DFT results

TiN [Fm$\bar{3}$m, no. 225], (100) cleavage with Zr replacing Ti atoms at the fracture plane, 2.79 Zr/nm² (1 per 4 in-plane primitive cells), charge-neutral cell, cleaved between planes 2.12 Å apart, Ti and N in the outermost layer of both faces / PBEsol on rescaled r²SCAN geometries (remark: not checked against measurements) / change in work of separation per Zr solute atom vs. the undoped crystal, without surface relaxation: -0.49 eV / maximum traction under rigid separation (estimated at the r2SCAN peak-traction opening): 31.2 GPa / relative change in maximum cleavage stress with respect to the pristine crystal, estimated at the separation where the r²SCAN traction peaks: -6.8 %